First-principles data

monoclinic Al6As3P2Sb (Cm) by HSE06 → calculated band gap 1.54 eV